We ran r2SCAN meta-GGA on BaSi2B2O8 (Pnma) and found that its conduction-band effective mass is 0.54 m₀.
We ran r2SCAN meta-GGA on PbLiBrF2 (Cmcm) and found that its electron effective mass along the c axis is 0.64 m₀, its electron effective mass me* along the a direction is 1.0 m₀ and its electron effective mass along b is 1.9 m₀.
We ran r2SCAN meta-GGA on Ga3MgSc5 (P63/mcm) and found that its distance between the nearest scandium and gallium atoms is 2.78 Å, its distance between nearest magnesium atoms is 3.01 Å and its distance between nearest scandium atoms is 3.01 Å.
When AlPd3Sr2Ge4 (P-4m2) is calculated with r2SCAN meta-GGA, the orbital-resolved DOS at EF for Sr 4d (eV⁻¹ per Sr atom) is 0.33, the orbital-resolved DOS at EF for Pd 4d (eV⁻¹ per Pd atom) is 0.28, the orbital-resolved DOS at EF for Al 3p (eV⁻¹ per Al atom) is 0.14, the orbital-resolved DOS at EF for Ge 4s (eV⁻¹ per Ge atom) is 0.059 and the orbital-resolved DOS at EF for Ge 4p (eV⁻¹ per Ge atom) is 0.48.
We ran HSE06 hybrid DFT on InMnYBr6 (P-31c) and found that its highest Mn on-site moment magnitude within atom-centered spheres is 4.57 μB.
We ran r2SCAN+rVV10 on C10H8N2 (P21/c) and found that its E(VB) − E(VB−1) is 0.00 eV.
When orthorhombic NH4MnF3 perovskite is calculated with r2SCAN+U, the atomic volume is 8.4 Å^3/atom.
When La4CaP5 (Immm) is calculated with r2SCAN+rVV10, the spectral position of the reflectivity minimum is 440 nm and the reflectivity at the bottom of the spectral dip is 26 %.